Computed values

[HSE06] W5Cu (P4/mmm): density of states within about 0.2 eV of the Fermi level = 0.446 states/eV per atom
[PBEsol+D3] CH4 (C2/c): theoretical band gap = 7.85 eV